LC-ωPBE run on Li3LaAs2 (No. 164) (remark: without LO-TO splitting) finished: highest phonon wavenumber at q = 0 (without LO–TO splitting) = 426 1/cm
r²SCAN run on RhAsSe (P213) finished: mean atomic volume = 18 Å³/atom